| Crystal | Symmetry | System | Functional | Result |
|---|---|---|---|---|
| AuPdHf | I4mm | - | r²SCAN | C13 125.2 GPa; C33 309.9 GPa; C44 70.87 GPa; Voigt-Reuss-Hill Poisson ratio ν_VRH 0.335 |
| Ni8Ir | I4/mmm | - | GGA-PBEsol | C13 193.0 GPa; C33 328.8 GPa; C44 152.7 GPa; maximum atom-resolved spin moment 0.702 μ_B; Voigt-Reuss-Hill Poisson ratio ν_VRH 0.301; longitudinal wave speed c_L in a polycrystal 5.874 km s⁻¹ |
| Zn5MgTe6 | P3m1 | - | GGA-PBEsol | C13 27.77 GPa; C33 88.97 GPa; C44 16.84 GPa; Voigt-Reuss-Hill Poisson ratio ν_VRH 0.307; longitudinal wave speed c_L in a polycrystal 3.751 km s⁻¹; aggregate shear-wave velocity V_S 1.979 km s⁻¹ |
| Li2Mg2Ca3P4 | P-3m1 | - | GGA-PBEsol | C13 28.78 GPa; C33 85.28 GPa; C44 47.44 GPa; optical transition energy (median) 3.878 eV; Voigt-Reuss-Hill Poisson ratio ν_VRH 0.192; longitudinal wave speed c_L in a polycrystal 7.009 km s⁻¹ |
| Rb5AgAs2 | R-3m | - | r²SCAN | C13 5.51 GPa; C33 42.35 GPa; C44 3.18 GPa; Voigt-Reuss-Hill Poisson ratio ν_VRH 0.331; longitudinal wave speed c_L in a polycrystal 2.598 km s⁻¹; aggregate shear-wave velocity V_S 1.307 km s⁻¹ |
| Ni3Pd2PtMn4 | P4mm | - | r²SCAN | C13 148.1 GPa; C33 198.7 GPa; C44 105.8 GPa; maximum atom-resolved spin moment 4.025 μ_B; Voigt-Reuss-Hill Poisson ratio ν_VRH 0.319; longitudinal wave speed c_L in a polycrystal 5.016 km s⁻¹ |
| NbCo2Cu | I4/mmm | - | GGA-PBEsol | C13 220.1 GPa; C33 260.9 GPa; C44 131.4 GPa; Voigt-Reuss-Hill Poisson ratio ν_VRH 0.351; longitudinal wave speed c_L in a polycrystal 5.938 km s⁻¹; aggregate shear-wave velocity V_S 2.845 km s⁻¹ |
| IrBa2O4 | I4/mmm | on the lattice of Sr2IrO4 | r²SCAN | C13 115.9 GPa; C33 399.8 GPa; C44 30.13 GPa; Voigt-Reuss-Hill Poisson ratio ν_VRH 0.366; longitudinal wave speed c_L in a polycrystal 5.699 km s⁻¹; aggregate shear-wave velocity V_S 2.621 km s⁻¹ |
| In2AgMnTe4 | I-42m | - | GGA-PBEsol | C13 34.12 GPa; C33 44.51 GPa; C44 16.32 GPa; maximum atom-resolved spin moment 3.923 μ_B; Voigt-Reuss-Hill Poisson ratio ν_VRH 0.379; longitudinal wave speed c_L in a polycrystal 3.015 km s⁻¹ |
| RuMoSi | P-6m2 | on the lattice of MoRuGe | r²SCAN | C13 77.07 GPa; C33 445.4 GPa; C44 65.94 GPa; Voigt-Reuss-Hill Poisson ratio ν_VRH 0.339; longitudinal wave speed c_L in a polycrystal 6.143 km s⁻¹; aggregate shear-wave velocity V_S 3.031 km s⁻¹ |
| Cu3O2 | R-3m | - | r²SCAN | C13 35.14 GPa; C33 75.54 GPa; C44 10.11 GPa; maximum atom-resolved spin moment 0.248 μ_B; Voigt-Reuss-Hill Poisson ratio ν_VRH 0.401; longitudinal wave speed c_L in a polycrystal 3.507 km s⁻¹ |
| Hf2MoIn | P4/mmm | - | r²SCAN | C13 100.1 GPa; C33 167.0 GPa; C44 66.99 GPa; Voigt-Reuss-Hill Poisson ratio ν_VRH 0.302; longitudinal wave speed c_L in a polycrystal 4.255 km s⁻¹; aggregate shear-wave velocity V_S 2.265 km s⁻¹ |
| HfLi2Br6 | P-31m | - | r2SCAN+D3(BJ) | C13 4.19 GPa; C33 23.52 GPa; C44 4.53 GPa; Voigt-Reuss-Hill Poisson ratio ν_VRH 0.253 |
| CdBaO2 | P4/mmm | - | r²SCAN | C13 59.45 GPa; C33 169.6 GPa; C44 42.81 GPa; Voigt-Reuss-Hill Poisson ratio ν_VRH 0.304; longitudinal wave speed c_L in a polycrystal 4.706 km s⁻¹; aggregate shear-wave velocity V_S 2.497 km s⁻¹ |
| Ir8Mn | I4/mmm | - | GGA-PBEsol | C13 237.3 GPa; C33 587.5 GPa; C44 276.7 GPa; maximum atom-resolved spin moment 2.125 μ_B; Voigt-Reuss-Hill Poisson ratio ν_VRH 0.232; longitudinal wave speed c_L in a polycrystal 5.580 km s⁻¹ |
| ScNi2Zn | P4/mmm | on the lattice of TiNi2Zn | DFT-LDA | C13 192.9 GPa; C33 267.2 GPa; C44 93.25 GPa; Voigt-Reuss-Hill Poisson ratio ν_VRH 0.379 |
| Sc2MgSiN4 | I-42m | on the lattice of MgGa2SiN4 | r²SCAN | C13 259.1 GPa; C33 245.9 GPa; C44 58.77 GPa; Voigt-Reuss-Hill Poisson ratio ν_VRH 0.446; longitudinal wave speed c_L in a polycrystal 8.597 km s⁻¹; aggregate shear-wave velocity V_S 2.696 km s⁻¹ |
| V2RhCo | P4/mmm | - | GGA-PBEsol | C13 204.2 GPa; C33 371.9 GPa; C44 125.4 GPa; Voigt-Reuss-Hill Poisson ratio ν_VRH 0.346; longitudinal wave speed c_L in a polycrystal 6.428 km s⁻¹; aggregate shear-wave velocity V_S 3.123 km s⁻¹ |
| NbWCo9Cu | R3m | - | r²SCAN | C13 134.0 GPa; C33 391.8 GPa; C44 88.00 GPa; maximum atom-resolved spin moment 1.636 μ_B; Voigt-Reuss-Hill Poisson ratio ν_VRH 0.320; longitudinal wave speed c_L in a polycrystal 5.814 km s⁻¹ |
| CoSr2H5 | I4mm | - | r²SCAN | C13 20.93 GPa; C33 100.4 GPa; C44 27.85 GPa; Voigt-Reuss-Hill Poisson ratio ν_VRH 0.221; longitudinal wave speed c_L in a polycrystal 4.811 km s⁻¹; aggregate shear-wave velocity V_S 2.880 km s⁻¹ |
| LaBr3 | R-3 | - | rVV10 | C13 4.84 GPa; C33 16.17 GPa; C44 4.15 GPa; Voigt-Reuss-Hill Poisson ratio ν_VRH 0.367 |
| IrKSe2 | R-3m | on the lattice of KIrS2 | r²SCAN | C13 86.67 GPa; C33 116.5 GPa; C44 59.87 GPa; Voigt-Reuss-Hill Poisson ratio ν_VRH 0.323; longitudinal wave speed c_L in a polycrystal 4.672 km s⁻¹; aggregate shear-wave velocity V_S 2.390 km s⁻¹ |
| Co2RuV | P4/mmm | - | GGA-PBEsol | C13 209.3 GPa; C33 434.1 GPa; C44 209.3 GPa; Voigt-Reuss-Hill Poisson ratio ν_VRH 0.274; longitudinal wave speed c_L in a polycrystal 7.047 km s⁻¹; aggregate shear-wave velocity V_S 3.931 km s⁻¹ |
| ordered Mg0.25Zn0.75Se | P-4m2 | - | BLYP | C13 47.63 GPa; C33 76.28 GPa; C44 34.53 GPa; Voigt-Reuss-Hill Poisson ratio ν_VRH 0.311; longitudinal wave speed c_L in a polycrystal 4.479 km s⁻¹; aggregate shear-wave velocity V_S 2.345 km s⁻¹ |